Calculated properties

DFT (r2SCAN) gives ordered Sn0.5Ge0.5 in P63mc, #186 a mixing energy relative to Ge and Sn in the P63/mmc structure of 29.93 meV per atom.